DFT results

- Al1 Ir1 (space group Pm-3m), unsupported (110) film with a thickness of 1.06 nm, made, thickness of 5 atomic planes: r²SCAN density of states at the Fermi level 0.365 states/(eV atom)
- cobalt disilicide (space group Fm-3m), randomly distributed Co vacancies, 36% of Co sites, equivalent to 12.1 per 100 total lattice sites: LDA on PBEsol geometries density of states at the Fermi level 0.28 states/(eV atom)
- titanium disilicide (space group Fddd), unsupported (010) film with a thickness of 1.24 nm, made, thickness of 18 atomic layers, both outermost layers Si, each 0.72 Å from the subsurface Ti layer as cut, lattice parameters ordered a < b < c: RPBE on rescaled r2SCAN geometries density of states at the Fermi level 0.484 states/(eV atom)
- Al2 Ca1 (space group Fd-3m), calcium atoms randomly occupying aluminum lattice sites, 9% of Al sites, equivalent to 5.9 per 100 total lattice sites: r2SCAN on PBEsol geometries density of states at the Fermi level 0.45 states/(eV atom)
- platinum monosilicide (space group Pnma), unsupported (100) film with a thickness of 1.12 nm, made, 16 atomic planes, both surfaces ending in Si 0.96 Å above the adjacent Pt plane as cut: PBEsol + non-self-consistent spin-orbit coupling on rescaled r2SCAN geometries density of states at the Fermi level 0.222 states/(eV atom)
- iridium (space group Fm-3m), unsupported (100) film with a thickness of 1.16 nm, made, 6 layers of atoms, upper face decorated with ordered oxygen adatoms at an areal density of 6.7 nm⁻²: PBEsol on rescaled r2SCAN geometries density of states at the Fermi level (per atom of the conductor) 1.09 states/(eV atom)
- a-CoAl, melt-quenched, begun with parallel moments: GGA-PBEsol (remark: a learned potential made the glass) density of states at the Fermi level 0.86 states/(eV atom), energy above the Pm-3m crystal 0.353 eV/atom
- osmium (space group P6_3/mmc), unsupported (0001) film with a thickness of 1.08 nm, made, thickness of 5 atomic planes: r²SCAN density of states at the Fermi level 1.08 states/(eV atom)
- tantalum monophosphide (space group I4_1md), unsupported (001) film with a thickness of 1.14 nm, made, 8-atomic-layer slab, asymmetrically terminated, topmost layer Ta: r²SCAN (remark: magnetic here, unlike the bulk, perhaps spuriously; functionals differ widely on its moments) density of states at the Fermi level 0.373 states/(eV atom)
- copper (space group Fm-3m), unsupported (100) film with a thickness of 2.32 nm, made, thickness of 13 atomic planes: r²SCAN density of states at the Fermi level 0.277 states/(eV atom)
- Ru (space group P63/mmc), free-standing 0.7 nm thick (10-10) film, 6 atomic layers, both faces Ru-terminated and cut 0.78 Å above the next layer, with 8.7 O atoms/nm² adsorbed in an ordered layer on the top face: PBEsol on rescaled r2SCAN geometries (remark: functionals differ widely on its moments) density of states at the Fermi level (per atom of the conductor) 1.51 states/(eV atom)
- molybdenum (space group Im-3m), phosphorus atoms randomly occupying molybdenum lattice sites, 3.0 defects per 100 lattice sites: r2SCAN on PBEsol geometries density of states at the Fermi level 0.54 states/(eV atom)
- Pd2Si (space group P-62m), randomly placed Si atoms on Pd sites, 12.2 per 100 lattice sites, or 18% of the Pd sites: GGA-PBEsol (remark: the lattice partly rebuilt itself on relaxing; a cell changed shape, which a film might not allow) density of states at the Fermi level 0.31 states/(eV atom)
- scandium trialuminide (space group Pm-3m), randomly distributed Al vacancies, 16% of Al sites, equivalent to 12.0 per 100 total lattice sites: r2SCAN on PBEsol geometries density of states at the Fermi level 0.42 states/(eV atom)
- aluminium (space group Fm-3m), unsupported (111) film with a thickness of 2.99 nm, made, thickness of 13 atomic planes: PBEsol on rescaled r2SCAN geometries density of states at the Fermi level 0.371 states/(eV atom)
- Al3 Pt2 (space group P-3m1), platinum atoms randomly occupying aluminum lattice sites, 10% of Al sites, equivalent to 6.0 per 100 total lattice sites: LDA on PBEsol geometries density of states at the Fermi level 0.29 states/(eV atom)
- nickel monoaluminide (space group Pm-3m), unsupported (110) film with a thickness of 3.04 nm, made, 15 layers of atoms, upper face decorated with ordered oxygen adatoms at an areal density of 8.6 nm⁻²: r²SCAN density of states at the Fermi level (per atom of the conductor) 0.407 states/(eV atom)
- titanium(IV) carbide (space group Fm-3m), randomly distributed C vacancies, 6% of C sites, equivalent to 2.9 per 100 total lattice sites: r2SCAN on PBEsol geometries density of states at the Fermi level 0.15 states/(eV atom)
- IrSi (space group Pnma), randomly placed Si vacancies, 12.0 per 100 lattice sites, or 24% of the Si sites: r2SCAN on PBEsol geometries (remark: a cell changed shape, which a film might not allow) density of states at the Fermi level 0.36 states/(eV atom)
- W (space group Im-3m), free-standing 0.48 nm thick (100) film, 3 atomic layers: RPBE on rescaled r2SCAN geometries (remark: functionals differ widely on its moments) density of states at the Fermi level 1.41 states/(eV atom)
- RhSi (space group P213), free-standing 1.15 nm diameter [100] nanowire, 38 atoms per repeat, as Rh19Si19: r²SCAN density of states at the Fermi level 0.440 states/(eV atom)
- Al3 Ir1 (space group P6_3/mmc), anti-site disordering, LRO parameter 0.00, ordered = 1, random = 0: GGA-PBEsol (remark: the perfect host distorts too; the lattice partly rebuilt itself on relaxing; a cell changed shape, which a film might not allow; not fully relaxed) density of states at the Fermi level 0.30 states/(eV atom), energy above the perfect crystal 0.219 eV/atom
- elemental tantalum (space group Im-3m), unsupported nanowire of diameter 1.24 nm with its axis along [111], made, 19 atoms/cell: PBEsol on rescaled r2SCAN geometries (remark: functionals differ widely on its moments) density of states at the Fermi level 1.51 states/(eV atom)
- Al6Re (space group Cmcm), randomly placed Al vacancies, 6.1 per 100 lattice sites, or 7% of the Al sites: r2SCAN on PBEsol geometries (remark: the perfect host distorts too; many defects may have changed form on relaxing; not fully relaxed) density of states at the Fermi level 0.33 states/(eV atom)